First-principles data

| Compound | System | Theory | Remark | Result |
|---|---|---|---|---|
| hydrolysis of the B-O bond in B(OH)F-OSi(OH)3 (a borosilicate glass cluster model) by water in aqueous solution | extra explicit H2O: 3, medium: pure water, mechanism: associative | LC-ωPBE-D3(BJ)/SMD//B3LYP-D4 | this method missed its lab check | Δ‡G at 25 °C (greatest increase from the reactants or any preceding local minimum) 33.4 kJ/mol; log10 of the per-bond transition state theory rate in s⁻¹ at 25 °C in pure H2O 6.9 |
| Mo-O bond breaking by HCl(aq) in MoO3 modeled as a MoO2(OH)-OMoO2OH cluster | 3 extra explicit H2O, [preassociated etchant] = 1 M, via initial coordination of the entering group to the metal | LC-ωPBE-D3(BJ)/SMD//B3LYP-D4 | this method missed its lab check; the change with temperature is unreliable; the metal has fewer neighbors than in many solids, so may react far more easily than its film; the metal may hold too few waters; ωB97M-V's barriers on metals are below measured ones; forms with a further bridge, which can be much lower, were left out | base-10 logarithm of the per-bond Eyring rate in s⁻¹ at 80 °C and a pre-associated etchant concentration of 1 mol L⁻¹ -0.5 |
| P4mm-PbTiO3 (bulk crystal) | at -1% biaxial strain in its (001) plane | PBEsol on r²SCAN+rVV10 geometries | not checked against measurements | optical permittivity normal to (001) 6.59 |
| gaseous Ru(C2H4)(CO) | name: carbonyl(ethylene)ruthenium | binary-encounter-Bethe (BEB) theory on Hartree-Fock orbitals with an ωB97M-V threshold | not checked against measurements; Hartree-Fock's electronic state may differ from DFT's; a ground state's spin is unsure | total electron impact ionisation cross-section at 50 eV 14.1 Å²; total electron impact ionisation cross-section at 70 eV 14.9 Å²; total electron impact ionisation cross-section at 100 eV 14.6 Å²; total electron impact ionisation cross-section at 200 eV 11.8 Å²; total electron impact ionisation cross-section at 500 eV 7.07 Å²; total electron impact ionisation cross-section at 1000 eV 4.32 Å² |